| compound | symmetry | case | method | softest optical mode frequency at q = 0 (negative if unstable) [1/cm] |
|---|---|---|---|---|
| Ca4SnTe5 | I4/mmm, no. 139 | - | PBEsol | 26.03 |
| Ga2AlPAs2 | Imm2, no. 44 | -1% isotropic strain within the (010) plane | PBEsol | 70.77 |
| Hf2NbGe2 | P4/mbm, no. 127 | - | PBEsol | 85.88 |
| ordered CeCoSn0.5Ge0.5H | P4mm, no. 99 | - | SevenNet-l3i5 (machine-learned potential) | 63.61 |